β-phase ZrF<sub>4</sub>(100), reaction Zr(C2H5)3* + F* → Zr vacancy + ZrF(C2H5)3(g) at a top Zr atom (originally bonded to 6 F), 1.54 nm² cell
functional: HSE06-D3(BJ)//r2SCAN+rVV10
remark: not checked against measurements
desorption energy of the etch product: 2.18 eV

chlorinated monoclinic HfO<sub>2</sub>(-111) surface at a Cl coverage of 9.2 nm⁻², reaction Hf(acac)4* → Hf vacancy + Hf(acac)4(g) at a top Hf atom (originally bonded to 4 O and 3 Cl), 1.31 nm² cell
functional: rev-vdW-DF2//r2SCAN+rVV10
remark: not checked against measurements; a state may be metastable; crowded by its periodic images; includes the strain of a crowded layer; may include a rearrangement of the surface
desorption energy of the etch product: 1.62 eV

α-Al<sub>2</sub>O<sub>3</sub>(0001) slab with a fluorinated surface holding 10.2 F per nm², reaction Al(NH3)* + 3 F* → Al vacancy + AlF3(NH3)(g) at a top Al atom (originally bonded to 3 F and 3 O), in a rebuilt form of the surface, 1.37 nm² cell
functional: ωB97M-V//r2SCAN+rVV10
remark: not checked against measurements; a state may be metastable; the starting site has a lower form; the surface has many rebuilt forms, and lower ones may exist
desorption energy of the etch product: 5.02 eV

surface-fluorinated β-Ga<sub>2</sub>O<sub>3</sub>(010), 11.6 F nm⁻², reaction Ga(Me2amd)* + 2 F* → Ga vacancy + GaF2(Me2amd)(g) (Me2amd = N,N'-dimethylacetamidinate) at a top Ga atom (originally bonded to 3 F and 2 O), 1.37 nm² cell
functional: HSE06-D3(BJ)//r2SCAN+rVV10
remark: not checked against measurements; the surface is metastable, as it has a lower form
desorption energy of the etch product: 5.02 eV

fluorinated wz-ZnO(10-10), 11.9 F nm⁻², reaction Zn(PEt3)2* + 2 F* → Zn vacancy + ZnF2(PEt3)2(g) at a top Zn atom (originally bonded to 4 F and 1 O), 1.34 nm² cell
functional: RPBE//r2SCAN+rVV10
remark: not checked against measurements; a state may be metastable; crowded by its periodic images; the surface is metastable, as it has a lower form
desorption energy of the etch product: 0.16 eV

α-AlF<sub>3</sub>(01-12) with a single AlF<sub>3</sub> ad-unit, reaction Al(NMe3)* + 3 F* → AlF3(NMe3)(g) at the added Al atom (originally bonded to 5 F), 1.92 nm² cell
functional: RPBE//r2SCAN+rVV10
remark: not checked against measurements; a state may be metastable
desorption energy of the etch product: 1.10 eV

HfF<sub>4</sub>(100) surface, reaction HfBr* + 3 F* → Hf vacancy + HfF3Br(g) at a top Hf atom (originally bonded to 6 F), 1.52 nm² cell
functional: ωB97M-V//r2SCAN+rVV10
remark: not checked against measurements
desorption energy of the etch product: 3.63 eV

NiCl<sub>2</sub>(10-14) surface, reaction Ni(py)* + 2 Cl* → Ni vacancy + NiCl2(py)(g) (py = pyridine) at a top Ni atom (originally bonded to 5 Cl), 1.44 nm² cell
functional: RPBE//r2SCAN+rVV10
remark: not checked against measurements
desorption energy of the etch product: 1.13 eV

β-phase ZrF<sub>4</sub>(-111), reaction Zr(OCH3)* + 3 F* → Zr vacancy + ZrF3(OCH3)(g) at a top Zr atom (originally bonded to 6 F), 1.80 nm² cell
functional: r2SCAN+rVV10
remark: not checked against measurements
desorption energy of the etch product: 3.03 eV